DFT results

compound, system, method, shortest bond from adsorbate O to surface Ir [Å], O-H bond length within the adsorbate [Å]
OH adsorbed on the (211) face of iridium already covered with 1.6 cyclopentadienyl ligands per square nanometer, A = 1.82 nm², rev-vdW-DF2, 2.12, 0.98